Computed values

At the optB86b-vdW level, nickel substituting for iridium in tetragonal VIr (1 out of 16) shows a D(E) averaged from about 0.4 eV below to about 0.4 eV above E_F of 1.058 states/eV per atom.

At the rev-vdW-DF2 level, ZrNiCuSi2 in I-4m2 shows a D(E) averaged from about 0.4 eV below to about 0.4 eV above E_F of 0.303 states/eV per atom.